N12-SX gives ordered NbMoSe<sub>2.5</sub>Te<sub>1.5</sub> (P3m1) a calculated electronic band gap of 0.00 eV. HISS gives Zn<sub>2</sub>Mg<sub>2</sub>La (I4/mmm) a calculated electronic band gap of 0.00 eV. LDA predicts that CdPb4SSe4 (I-4m2) has a calculated electronic band gap of 0.47 eV. sX-LDA gives Nb<sub>2</sub>Ca<sub>2</sub>O<sub>7</sub> (C2/m) a calculated electronic band gap of 5.51 eV. Experimentally, Nb2Ca2O7 (phase not stated) has a band gap of 4.3 eV (powder). HSE06 gives Cu<sub>2</sub>PtCo (C2/m) a calculated electronic band gap of 0.00 eV. HSE06 predicts that AlSc<sub>6</sub>N<sub>7</sub> (Immm) has a calculated electronic band gap of 1.15 eV. HISS gives Sc6TeO12 (R-3) a calculated electronic band gap of 6.75 eV. PBEsol gives AuAsO<sub>4</sub> (C2/c) (remark: doubtful: it relaxed to a cell whose proportions differ from the given one's by over 8%) a calculated electronic band gap of 1.90 eV. r2SCAN predicts that ZnCuRuV (F-43m) has a calculated electronic band gap of 0.00 eV. HSE06 predicts that Ga<sub>2</sub>MgSiSb<sub>4</sub> (I-42m) has a calculated electronic band gap of 0.87 eV. DD-RSH-CAM gives ordered In<sub>0.25</sub>Al<sub>0.75</sub>Sb<sub>0.5</sub>P<sub>0.5</sub> (P3m1) (+1% strain applied along the [1-100] axis) a calculated electronic band gap of 0.72 eV. r2SCAN+SOC predicts that WPd4 (R-3m) has a calculated electronic band gap of 0.00 eV.